First-principles data

[DFT (r2SCAN)] Y-Sc-Pd compound YScPd (P31m, #157), In on the Sc site (InSc), on 1 of 9 sublattice sites: average DOS within approximately ±0.4 eV of the Fermi level = 0.912 states/eV per atom
[DFT (r2SCAN)] potassium rhodium fluoride (KRhF6) (R-3m, #166): ΔHf = -2.07 eV atom⁻¹
[hybrid DFT (HSE06)] ordered In0.25Ga0.25Al0.5Sb (P-42m, #111), Ge on the In site (GeIn), on 1 of 6 sublattice sites: substitution energy E_sub = 0.52 eV
[rVV10] indium selenide (In3Se4) (R-3m, #166): average DOS within approximately ±0.4 eV of the Fermi level = 0.209 states/eV per atom
[PET-MAD-S 1.6 (machine-learned potential)] SnGePbSi5 (Cm, #8), neutral Sn vacancy defect (VSn), 32 atoms per supercell, pure elements as reference: formation enthalpy = 1.71 eV
[DFT-PBEsol] Ca-Ag compound Ca3Ag8 (Im-3m, #229), Pd on the Ag site (PdAg) (6-fold site), on 1 of 32 sublattice sites: substitution energy E_sub = -0.45 eV
[hybrid DFT (HSE06)] yttrium rhodium silicide (Y2RhSi2) (C2/m, #12) (remark: doubtful: it includes the strain energy of another functional's geometry): ΔHf = -1.12 eV atom⁻¹
[DFT-PBEsol] L1₁-ordered CuPt, Mg on the Cu site (MgCu), on 1 of 16 sublattice sites: average DOS within approximately ±0.4 eV of the Fermi level = 0.500 states/eV per atom